Computed values

With rev-vdW-DF2, we obtain for dicobalt hexacarbonyl tert-butylacetylene adsorbed on bare cubic TaN(100), distorted (coverage 0.65 × 10¹⁴ cm⁻², molecular state) (remark: partly dissociated, with a bond stretched by over 18%; the thin slab distorts; the surface is metastable, as it has a lower form) a minimum O-Ta distance between adsorbate O and surface Ta of 2.13 angstrom.